Calculated properties

Task: estimate the DFT-LDA result for a neutral S vacancy (site 6 of 10) in NbW4S10 (Cm) (30-atom cell, from the pure elements) (remark: doubtful: it includes the strain energy of another functional's geometry).
Answer: defect formation enthalpy ΔH$_{f}$ 3.54 eV

Q: What does HSE06 hybrid DFT give for a neutral Zn vacancy (3-fold site) in MgZn2WO6 (R3) (40-atom cell, from the pure elements) (remark: doubtful: it includes the strain energy of another functional's geometry)?
A: The defect formation enthalpy ΔH$_{f}$ is 6.10 eV.

Task: estimate the HSE06 hybrid DFT result for the point defect V$_{Zn}^{×}$ in cubic titanium zinc nitride Ti$_{3}$Zn$_{2}$N (No. 213) (24-atom supercell, referenced to the pure elements) (remark: doubtful: it includes the strain energy of another functional's geometry).
Answer: defect formation enthalpy ΔH$_{f}$ 2.17 eV

Q: What does PBEsol+D3(BJ) give for a neutral La-on-Sr antisite in SrLaPSe (R3m) (28-atom cell, from the pure elements) (remark: doubtful: it includes the strain energy of another functional's geometry)?
A: The defect formation enthalpy ΔH$_{f}$ is -0.31 eV.

Q: What does HSE06 hybrid DFT give for the point defect V$_{Ca}^{×}$ (site 1 of 2) in monoclinic Ca$_{2}$GeS$_{4}$ (No. 4) (28-atom supercell, referenced to the pure elements)?
A: The defect formation enthalpy ΔH$_{f}$ is 5.83 eV.

Task: estimate the r2SCAN meta-GGA result for the point defect V$_{Pt}^{×}$ in tetragonal intermetallic YScRhPt (No. 99) (32-atom supercell, referenced to the pure elements).
Answer: defect formation enthalpy ΔH$_{f}$ 2.19 eV

Task: estimate the DFT (PBEsol) result for a neutral Ba vacancy in BaAg2Sn3 (P6/mmm) (36-atom cell, from the pure elements) (remark: doubtful).
Answer: defect formation enthalpy ΔH$_{f}$ 2.78 eV

Q: What does r2SCAN meta-GGA give for the point defect V$_{Sr}^{×}$ in monoclinic strontium lanthanum tantalum oxide Sr$_{2}$LaTaO$_{6}$ (No. 14) (40-atom supercell, referenced to the pure elements) (remark: doubtful: two programs disagree under PBEsol)?
A: The defect formation enthalpy ΔH$_{f}$ is 8.28 eV.

Q: What does PET-MAD-S 1.6 (machine-learned potential) give for the point defect V$_{C}^{×}$ in hexagonal TaNbCN (No. 186) (32-atom supercell, referenced to the pure elements)?
A: The defect formation enthalpy ΔH$_{f}$ is 1.39 eV.

Q: What does AM05 give for a neutral Zn-on-Ir antisite in Sc4IrNi2Zn (R-3m) (32-atom cell, from the pure elements) (remark: doubtful: it includes the strain energy of another functional's geometry)?
A: The defect formation enthalpy ΔH$_{f}$ is 1.53 eV.

Task: estimate the vdW-DF2 result for the point defect Hf$_{Pd}^{×}$ (site 2 of 4) in tetragonal intermetallic Hf$_{2}$Pd$_{9}$Bi (No. 123) (24-atom supercell, referenced to the pure elements) (remark: doubtful: it includes the strain energy of another functional's geometry).
Answer: defect formation enthalpy ΔH$_{f}$ 2.84 eV

Q: What does r2SCAN+rVV10 give for the point defect V$_{O}^{×}$ (site 1 of 3) in monoclinic NiSiO$_{3}$ (No. 15) (40-atom supercell, referenced to the pure elements) (remark: doubtful: it includes the strain energy of another functional's geometry)?
A: The defect formation enthalpy ΔH$_{f}$ is 5.58 eV.

Q: What does r2SCAN-L give for a neutral Ir-on-Cr antisite in CrIr3 (P63/mmc) (24-atom cell, Ir-rich) (remark: doubtful: it includes the strain energy of another functional's geometry)?
A: The defect formation enthalpy ΔH$_{f}$ is 0.51 eV.

Task: estimate the PET-OMat-S (machine-learned potential) result for the point defect N$_{i}^{×}$ in trigonal Pd$_{3}$Ni$_{3}$Ge$_{2}$Si (No. 157) (27-atom supercell, referenced to the pure elements).
Answer: defect formation enthalpy ΔH$_{f}$ 2.93 eV

Task: estimate the SOGGA result for a neutral Al vacancy (site 2 of 2) in GaAl3P2As2 (Amm2) (32-atom cell, from the pure elements) (remark: doubtful: it includes the strain energy of another functional's geometry).
Answer: defect formation enthalpy ΔH$_{f}$ 4.33 eV

Q: What does r2SCAN meta-GGA give for the point defect V$_{Pt}^{×}$ in monoclinic potassium platinum telluride K$_{2}$PtTe$_{2}$ (No. 12) (35-atom supercell, referenced to the pure elements)?
A: The defect formation enthalpy ΔH$_{f}$ is 2.10 eV.

Q: What does r2SCAN+rVV10 give for the point defect V$_{Sb}^{×}$ in filled skutterudite CaFe$_{4}$Sb$_{12}$ (34-atom supercell, referenced to the pure elements) (remark: doubtful: it includes the strain energy of another functional's geometry)?
A: The defect formation enthalpy ΔH$_{f}$ is 2.34 eV.

Q: What does PET-OMat-S (machine-learned potential) give for the point defect Ga$_{Se}^{×}$ in a sheet of gallium selenide GaSe (gallium-rich, 36 atoms/cell)?
A: The defect formation enthalpy ΔH$_{f}$ is 1.64 eV.

Q: What does r2SCAN meta-GGA give for the point defect V$_{Cu}^{×}$ (next to 10 Cu and 2 Si) in hexagonal copper silicide Cu$_{5}$Si (No. 189) (silicon-rich, 36 atoms/cell)?
A: The defect formation enthalpy ΔH$_{f}$ is 0.82 eV.

Task: estimate the BEEF-vdW result for the point defect V$_{Y}^{×}$ (site 1 of 2) in trigonal ordered YCuGe$_{0.5}$Sn$_{0.5}$ (No. 156) (24-atom supercell, referenced to the pure elements) (remark: doubtful: it includes the strain energy of another functional's geometry).
Answer: defect formation enthalpy ΔH$_{f}$ 2.93 eV

Q: What does SevenNet-l3i5 (machine-learned potential) give for a neutral La vacancy (site 1 of 3) in La3Ti4O12 (Amm2) (38-atom cell, from the pure elements)?
A: The defect formation enthalpy ΔH$_{f}$ is 6.43 eV.

Q: What does r2SCAN meta-GGA give for the point defect V$_{Cu}^{×}$ in cubic intermetallic Sc$_{2}$IrCu (No. 225) (32-atom supercell, referenced to the pure elements)?
A: The defect formation enthalpy ΔH$_{f}$ is 0.45 eV.

Task: estimate the vdW-DF-C09 result for the point defect V$_{S}^{×}$ (next to 2 As) in a sheet of AsS$_{2}$ (sulfur-rich, 30 atoms/cell) (remark: doubtful: it includes the strain energy of another functional's geometry).
Answer: defect formation enthalpy ΔH$_{f}$ 1.02 eV

Task: estimate the revTPSS result for the point defect V$_{Al}^{×}$ (next to 8 Al, 2 Nb and 2 Ti) in monoclinic intermetallic TiNbAl$_{6}$ (No. 12) (24-atom supercell, referenced to the pure elements) (remark: doubtful: it includes the strain energy of another functional's geometry).
Answer: defect formation enthalpy ΔH$_{f}$ 2.70 eV

Q: What does r2SCAN meta-GGA give for the point defect V$_{Al}^{×}$ in trigonal intermetallic Y$_{3}$CuGa$_{2}$Al$_{3}$ (No. 157) (27-atom supercell, referenced to the pure elements)?
A: The defect formation enthalpy ΔH$_{f}$ is 1.81 eV.

Task: estimate the HSE06 hybrid DFT result for the point defect Si$_{Mg}^{×}$ (7-fold site) in trigonal magnesium lanthanum silicide Mg$_{6}$La$_{2}$Si$_{3}$ (No. 157) (66-atom supercell, referenced to the pure elements) (remark: doubtful: it includes the strain energy of another functional's geometry).
Answer: defect formation enthalpy ΔH$_{f}$ 1.27 eV

Q: What does DFT (PBEsol) give for the point defect V$_{Mg}^{×}$ in cubic intermetallic MgRhPdGa (No. 216) (32-atom supercell, referenced to the pure elements)?
A: The defect formation enthalpy ΔH$_{f}$ is 1.70 eV.

Q: What does PET-OMat-S (machine-learned potential) give for a neutral H interstitial in Ti4MnSe8 (I-4m2) (26-atom cell, from the pure elements)?
A: The defect formation enthalpy ΔH$_{f}$ is 0.41 eV.

Task: estimate the HSE06 hybrid DFT result for the point defect V$_{As}^{×}$ (site 3 of 4) in orthorhombic ordered GaAs$_{0.625}$Sb$_{0.375}$ (No. 25) (32-atom supercell, referenced to the pure elements) (remark: doubtful: it includes the strain energy of another functional's geometry).
Answer: defect formation enthalpy ΔH$_{f}$ 3.64 eV

Task: estimate the MS0 result for the point defect V$_{S}^{×}$ (6-fold site) in β-CsBiS$_{2}$ (No. 14) (32-atom supercell, referenced to the pure elements) (remark: doubtful: it includes the strain energy of another functional's geometry).
Answer: defect formation enthalpy ΔH$_{f}$ 1.64 eV

Task: estimate the SevenNet-l3i5 (machine-learned potential) result for the point defect V$_{Be}^{×}$ in tetragonal beryllium gallium aluminum selenide BeGaAlSe$_{4}$ (No. 82) (56-atom supercell, referenced to the pure elements).
Answer: defect formation enthalpy ΔH$_{f}$ 2.49 eV

Q: What does HSE06 hybrid DFT give for the point defect V$_{Ga}^{×}$ in monoclinic indium gallium aluminum phosphide InGaAlP$_{3}$ (No. 4) (24-atom supercell, referenced to the pure elements) (remark: doubtful: it includes the strain energy of another functional's geometry)?
A: The defect formation enthalpy ΔH$_{f}$ is 5.40 eV.